{"compound": "orthorhombic Pd13In3", "space_group": "No. 38", "system": "In-site Zn (ZnIn) (next to 1 In and 11 Pd), 1 of 6 replaced", "method": "GGA-PBEsol", "electronic density of states near the Fermi level (within about 0.4 eV) [states/eV per atom]": 0.879}
{"compound": "tetragonal Fe2Pt2PdNi3", "space_group": "No. 99", "system": "neutral missing Fe atom (VFe) (next to 4 Ni, 4 Pd and 4 Pt), 32 atoms per supercell", "method": "GGA-PBEsol", "electronic density of states near the Fermi level (within about 0.4 eV) [states/eV per atom]": 0.907, "near-EF spin polarization [%]": -44.79, "total magnetization of the cell [μB]": 33.25, "maximum spin magnetic moment on a single atom [μB]": 3.144}
{"compound": "Ru2B3", "space_group": "P63/mmc", "system": "Na substituting for Ru, 1 in 16", "method": "GGA-PBEsol", "electronic density of states near the Fermi level (within about 0.4 eV) [states/eV per atom]": 0.211}
{"compound": "hexagonal Ti4N2AsSb", "space_group": "No. 187", "system": "As-site Si (SiAs), 1 of 4 replaced", "method": "DFT-LDA", "electronic density of states near the Fermi level (within about 0.4 eV) [states/eV per atom]": 0.554}
{"compound": "tetragonal La2InGe2", "space_group": "No. 127", "system": "La-site Zr (ZrLa), dopant: Zr, 12.5%", "method": "r²SCAN", "electronic density of states near the Fermi level (within about 0.4 eV) [states/eV per atom]": 0.433}
{"compound": "monoclinic EuTaO4", "space_group": "No. 15", "system": "O-site F (FO) (3-fold site), 1 of 16 replaced", "method": "GGA-PBEsol", "electronic density of states near the Fermi level (within about 0.4 eV) [states/eV per atom]": 1.159, "near-EF spin polarization [%]": 100, "total magnetization of the cell [μB]": 25, "maximum spin magnetic moment on a single atom [μB]": 6.198}
{"compound": "tetragonal SrCuNiP2", "space_group": "No. 119", "system": "Ni-site Zn (ZnNi), 1 of 5 replaced", "method": "mBEEF", "electronic density of states near the Fermi level (within about 0.4 eV) [states/eV per atom]": 0.268}
{"compound": "PdPtNi3", "space_group": "Pm", "method": "MS1", "electronic density of states near the Fermi level (within about 0.4 eV) [states/eV per atom]": 0.608, "near-EF spin polarization [%]": -38.82, "maximum spin magnetic moment on a single atom [μB]": 1.111}